{"formula": "AlGaNbGe", "sg": "I-4m2", "case": "(112) surface plane", "xc": "DFT (r2SCAN)", "WF [eV]": 4.4}
{"formula": "Nb2Ti3B4C4", "sg": "R-3m", "case": "(0001) surface plane", "xc": "DFT-PBEsol", "WF [eV]": 6.2}